First-principles data

| Crystal | Case | Theory | Remark | Energy of the final state relative to the initial state [eV] |
|---|---|---|---|---|
| a Si dangling bond (backed by two Si and one O) near the interface of Al2O3 on Si(001) | 0.6 Å into the Si from interface 1, the upper (001) face of Si against Al2O3, total charge 0, reaction: among the atoms of Si-H + HCl, a step that breaks Si-H and O-H and forms Si-Cl, Al-O and H-H | RPBE | one path at one site in one model; the products have a lower arrangement; not checked against measurements | 0.29 |